First-principles data

When Sr2Pd3CuGe4 (space group P-4m2) is calculated with r2SCAN meta-GGA, the density of states at the Fermi level is 0.44 per eV per atom.
When PaLa3K3S8 (space group R-3m) is calculated with r²SCAN+rVV10, the convex hull distance ΔE_hull is 36 meV per atom, the cohesive energy Ec is 5.26 eV per atom, the D_calc is 3.74 g cm⁻³ and the spin-orbit-corrected formation energy per atom is -2.131 eV per atom.